Calculated properties

formula  system  theory  effective coordination number of La  mean bond distance of La to its bonded neighbours [Å]  effective coordination number of Zr  mean bond distance of Zr to its bonded neighbours [Å]  effective coordination number of O  mean bond distance of O to its bonded neighbours [Å]
tetragonal (P42/nmc) ZrO₂ supercell with 6.25 La atoms per 100 cation sites and 1.56 compensating vacancies per 100 O sites, with the dopants filling consecutive cation planes stacked along [001] of the polar phase  stress-free, Zr30La2O63 cell  r2SCAN+rVV10  7.6  2.423  6.7  2.157  3.4  2.166